Calculated properties

Within r2SCAN, LiPuO3 (lithium plutonium oxide) [P63/mmc] is found to have a magnetic moment of 0.00 μB per atom.
Within r2SCAN, PdPtGe (palladium platinum germanide) [P4/nmm] is found to have a V/N of 15.9 A^3/atom.
PdBr2 (palladium bromide) [Pnnm] was studied in r2SCAN, where its magnetic moment equals 0.00 μB per atom.
Within PBE, AgBa2ClO2 [R-3m] is found to have a density of 4.69 g cm⁻³, an E_hull (compound itself excluded from the hull) of -43 meV per atom and an energy of cohesion of 4.40 eV atom⁻¹.
KCrF3 (potassium chromium fluoride) [P3121] was studied in r²SCAN+U, where its conduction band edge spin splitting equals 0.91 eV.
La2CuCoO6 [R-3] was studied in r2SCAN, where its calculated energy band gap equals 0.34 eV.
Within r²SCANh, FOV [Pna21] is found to have a magnetic moment of 0.67 μB per atom.
Within r²SCAN+U, FeO6SiSr2 [Fm-3m] is found to have a V/N of 11.0 A^3/atom.
intermetallic ZrPdSn [F-43m] was studied in r²SCAN+rVV10, where its magnetic moment equals 0.00 μB per atom.
FrTlY2Te4 (francium thallium yttrium telluride) [P2/m] was studied in r²SCAN+rVV10, where its formation energy from the elements equals -1.41 eV atom⁻¹.
CsNbCl3 (cesium niobium chloride) [Fd-3m] was studied in r²SCAN+rVV10, where its formation energy from the elements equals -1.59 eV atom⁻¹.
Within r2SCAN, LiFeZnP2 (lithium iron zinc phosphide) [Pccm] is found to have a density of 3.57 g cm⁻³ and an energy of cohesion of 3.25 eV atom⁻¹.